Calculated properties

With the study of doping limits (r²SCAN+rVV10, against HSE06's band edges), we obtain for Al<sub>3</sub>SbTe<sub>3</sub> (space group P2<sub>1</sub>) a p-type doping limit above the valence-band top of 0.37 eV, a n-type doping limit below the conduction-band bottom of 0.64 eV and a lower doping limit of 0.37 eV.
Calculations on B<sub>2</sub>O<sub>2</sub>S (space group P6<sub>3</sub>/mcm) with the study of doping limits (r²SCAN+rVV10, against HSE06's band edges) yield a p-type doping limit above the valence-band top of -0.40 eV.
With the study of doping limits (r²SCAN, against HSE06's band edges), we obtain for LaAlN<sub>2</sub> (space group P3<sub>1</sub>21) a p-type doping limit above the valence-band top of 0.56 eV and a n-type doping limit below the conduction-band bottom of 0.15 eV.
Calculations on In<sub>2</sub>TiO<sub>5</sub> (space group Pnma) with the study of doping limits (r²SCAN, against HSE06's band edges) yield a p-type doping limit above the valence-band top of 1.66 eV and a n-type doping limit below the conduction-band bottom of -0.68 eV.
With the study of doping limits (r²SCAN, against HSE06's band edges), we obtain for Zn2PCl (space group I-42d) a p-type doping limit above the valence-band top of 0.89 eV, a n-type doping limit below the conduction-band bottom of 0.97 eV and a lower doping limit of 0.89 eV.
With the study of doping limits (r²SCAN+rVV10, against HSE06's band edges), we obtain for GaAlTe<sub>2</sub> (space group P6<sub>3</sub>mc) a p-type doping limit above the valence-band top of -0.83 eV.
With the study of doping limits (r²SCAN+rVV10, against HSE06's band edges), we obtain for LiTlMgZnS<sub>4</sub> (space group I-4) a p-type doping limit above the valence-band top of 1.12 eV, a n-type doping limit below the conduction-band bottom of 0.89 eV and a lower doping limit of 0.89 eV.
Calculations on Zn4B6O13 (space group I-43m) with the study of doping limits (r²SCAN, against HSE06's band edges) yield a p-type doping limit above the valence-band top of 1.08 eV and a n-type doping limit below the conduction-band bottom of 0.31 eV.
With the study of doping limits (r²SCAN+rVV10, against HSE06's band edges), we obtain for Rb2PbBr4 (space group Pbca) a p-type doping limit above the valence-band top of 0.10 eV and a n-type doping limit below the conduction-band bottom of 0.79 eV.
Calculations on Cs<sub>4</sub>La<sub>3</sub>YSe<sub>8</sub> (space group R-3m) with the study of doping limits (r²SCAN, against HSE06's band edges) yield a p-type doping limit above the valence-band top of 0.00 eV and a n-type doping limit below the conduction-band bottom of -0.58 eV.
Calculations on Hf<sub>2</sub>TeS<sub>3</sub> (space group P-3m1) with the study of doping limits (r²SCAN+rVV10, against HSE06's band edges) yield a p-type doping limit above the valence-band top of 0.26 eV and a n-type doping limit below the conduction-band bottom of -1.31 eV.
With the study of doping limits (r²SCAN+rVV10, against HSE06's band edges), we obtain for HgIn<sub>4</sub>Te<sub>7</sub> (space group C2) a p-type doping limit above the valence-band top of 0.46 eV and a n-type doping limit below the conduction-band bottom of 0.18 eV.
Calculations on Cu<sub>3</sub>Al<sub>15</sub>TeS<sub>23</sub> (space group P1) with the study of doping limits (r²SCAN+rVV10, against HSE06's band edges) yield a p-type doping limit above the valence-band top of 0.69 eV, a n-type doping limit below the conduction-band bottom of 0.72 eV and a lower doping limit of 0.69 eV.
Calculations on CsKSn2O3 (space group R-3m) with the study of doping limits (r²SCAN+rVV10, against HSE06's band edges) yield a p-type doping limit above the valence-band top of -0.72 eV.
Calculations on Rb<sub>13</sub>NaMgGe<sub>16</sub> (space group P2<sub>1</sub>/c) with the study of doping limits (r²SCAN, against HSE06's band edges) yield a p-type doping limit above the valence-band top of 1.07 eV, a n-type doping limit below the conduction-band bottom of 0.35 eV and a lower doping limit of 0.35 eV.
With the study of doping limits (r²SCAN, against HSE06's band edges), we obtain for Ba<sub>6</sub>Ca<sub>2</sub>HgSe<sub>3</sub>O<sub>18</sub> (space group Immm) a p-type doping limit above the valence-band top of 1.54 eV, a n-type doping limit below the conduction-band bottom of 0.98 eV and a lower doping limit of 0.98 eV.